First-principles data

r2SCAN predicts that zinc-blende CoO has a density ρ of 5.46 g cm⁻³, an energy relative to competing phases of 75 meV per atom and a cohesive energy Ec of 4.90 eV per atom. As measured, CoO (Fm-3m) has a cohesive energy of 911.8 kJ/mol (298.15 K, atomisation enthalpy at 298 K). As measured, CoO (halite, Fm-3m) has a density of 6.45 g/cm³ (calculated from molar volume).

HSE06 with spin-orbit coupling where it matters, at 300 K predicts that YVO4 (I41/amd) has an electron density-of-states effective mass (HSE06) of 1.11 m_0.